Computed values

* amorphous InGaZnO4 surface carrying 6.9 × 10¹⁴ OH/cm², band of the O-H stretch of OH bonded to Ga and In (one mode per cell) at the reacting site after the step O-H* + O-SiH2(NHtBu)* → (O)2SiH2* + tBuNH2 (earlier: SiH2(NHtBu)2 binds at O-H and loses NHtBu as tBuNH2), in-plane cell area of 1.2 nm²: rev-vdW-DF2 (remark: one small patch, and a learned potential made the glass; the product may have lower forms) average length of the stretching bonds 0.976 angstrom
* reaction MoH2(EtCp)2* → MoH2(EtCp)* + (EtCp)* on Mo(110) precovered with 9.1 H per nm², in-plane cell area 1.75 nm²: harmonic transition-state theory on rev-vdW-DF2 (remark: this method missed its lab check on clean surfaces' barriers; only an estimate, as no saddle converged; may be too fast, as any rise to the separated fragments isn't counted) log₁₀ of the reaction probability per gas-surface collision at 300 °C, without blocking by the layer 0.0